orthorhombic Ba4ZnCd in Cmmm, no. 65 (ε_biax = -4.5% in the (001) plane) was studied in LDA (VWN), where its electronic density of states near the Fermi level (within about 0.2 eV) equals 1.063 states/eV per atom. Within SG4, tetragonal Sr4ZnTl in P4/mmm, no. 123 is found to have an electronic density of states near the Fermi level (within about 0.2 eV) of 0.786 states/eV per atom. Within SCAN, B1 LaSe is found to have an electronic density of states near the Fermi level (within about 0.2 eV) of 0.560 states/eV per atom and a Fermi velocity averaged over the Fermi surface of 7.338 10⁵ m/s. trigonal LaScPt2Ga2 in P-3m1, no. 164 was studied in r2SCAN+rVV10, where its electronic density of states near the Fermi level (within about 0.2 eV) equals 0.585 states/eV per atom.